Task: estimate the PET-OMat-S (machine-learned potential) result for rhombohedral MgMn6Se5Te2 in R3m.
Answer: lowest optical phonon at the zone centre (negative if imaginary) 19.27 cm⁻¹

Q: What does MACE-MPA-0 (machine-learned potential) give for monoclinic Au8Zn2Sn in C2/m?
A: The lowest optical phonon at the zone centre (negative if imaginary) is 30.20 cm⁻¹.

Task: estimate the PET-OMat-S (machine-learned potential) result for tetragonal MnPd3Ni12 in P4/mmm.
Answer: lowest optical phonon at the zone centre (negative if imaginary) 74.60 cm⁻¹

Q: What does PET-MAD-S 1.6 (machine-learned potential) give for tetragonal K2CuAuF6 in I4/mmm?
A: The lowest optical phonon at the zone centre (negative if imaginary) is -61.07 cm⁻¹.

Q: What does SevenNet-l3i5 (machine-learned potential) give for YNiAu4 in F-43m?
A: The lowest optical phonon at the zone centre (negative if imaginary) is -86.83 cm⁻¹.

Q: What does SevenNet-0 (machine-learned potential) give for monoclinic Mo2WPd3AlGe2 in Pm?
A: The lowest optical phonon at the zone centre (negative if imaginary) is 38.19 cm⁻¹.

Task: estimate the PBEsol result for monoclinic Ag2HgSnSTe3 in Cc.
Answer: lowest optical phonon at the zone centre (negative if imaginary) 19.23 cm⁻¹

Q: What does PET-OMat-S (machine-learned potential) give for cubic CoAgAl2 in Fm-3m?
A: The lowest optical phonon at the zone centre (negative if imaginary) is 123.3 cm⁻¹.

Task: estimate the PBEsol result for antiperovskite La3InN (+4.5% biaxial strain in (001), no Poisson relaxation).
Answer: lowest optical phonon at the zone centre (negative if imaginary) 69.07 cm⁻¹

Q: What does PET-OMat-S (machine-learned potential) give for Mg2MoO5 in Cmcm?
A: The lowest optical phonon at the zone centre (negative if imaginary) is -119.7 cm⁻¹.

Task: estimate the PBEsol result for rhombohedral Ti3Te2Se in R32.
Answer: lowest optical phonon at the zone centre (negative if imaginary) 126.6 cm⁻¹

Q: What does MACE-MPA-0 (machine-learned potential) give for trigonal Al8N3As4Sb in P3m1 (remark: doubtful: it relaxed to a cell whose proportions differ from the given one's by over 8%)?
A: The lowest optical phonon at the zone centre (negative if imaginary) is 34.56 cm⁻¹.

Q: What does WC give for hexagonal BaPdO3 in P63/mmc?
A: The lowest optical phonon at the zone centre (negative if imaginary) is -57.16 cm⁻¹.

Q: What does PBEsol give for cubic TiIrCoAl in F-43m?
A: The lowest optical phonon at the zone centre (negative if imaginary) is 187.9 cm⁻¹.

Task: estimate the PBEsol result for rhombohedral CsYbO2 in R-3m.
Answer: lowest optical phonon at the zone centre (negative if imaginary) 49.38 cm⁻¹

Q: What does PET-OMat-S (machine-learned potential) give for orthorhombic Al4B3P7 in Imm2?
A: The lowest optical phonon at the zone centre (negative if imaginary) is 94.68 cm⁻¹.

Q: What does PBEsol give for cubic Mn3VRh4 in Im-3m?
A: The lowest optical phonon at the zone centre (negative if imaginary) is 103.1 cm⁻¹.

Q: What does GFN1-xTB (tight binding) give for SnPb3Se2Te2 in Cmmm?
A: The lowest optical phonon at the zone centre (negative if imaginary) is -40.54 cm⁻¹.

Task: estimate the SevenNet-0 (machine-learned potential) result for trigonal ordered Cd0.5Hg0.5S0.25Te0.75 in P3m1.
Answer: lowest optical phonon at the zone centre (negative if imaginary) 15.41 cm⁻¹

Q: What does vdW-DF-cx give for tetragonal CdLi2SiTe4 in I-42m?
A: The lowest optical phonon at the zone centre (negative if imaginary) is 20.59 cm⁻¹.

Q: What does PET-MAD-S 1.6 (machine-learned potential) give for Ta6AgAu in Pm-3?
A: The lowest optical phonon at the zone centre (negative if imaginary) is 65.82 cm⁻¹.

Q: What does HSE06 give for cubic ZrB12 in Fm-3m?
A: The lowest optical phonon at the zone centre (negative if imaginary) is 195.2 cm⁻¹.

Q: What does EAM (force field) give for tetragonal Co2Pt4AuNi in P4mm?
A: The lowest optical phonon at the zone centre (negative if imaginary) is 41.82 cm⁻¹.

Task: estimate the SevenNet-l3i5 (machine-learned potential) result for rhombohedral InGa6N3As4 in R3m.
Answer: lowest optical phonon at the zone centre (negative if imaginary) 28.81 cm⁻¹